Calculated properties

A neutral Al-on-As antisite (next to 3 Al and 1 Ga) in InGaAlAs3 (P3m1) (24-atom supercell) was studied in PBE+D4 (remark: doubtful: the cell isn't fully relaxed), where its computed occupied-unoccupied gap equals 0.000 eV. Within DFT-HSE06, the neutral Al vacancy (site 4 of 4) in Al4As3Sb (Cm) (+1.2% biaxial strain in the (10-10) plane of the ordered structure, 32-atom supercell) is found to have a computed occupied-unoccupied gap of 0.000 eV.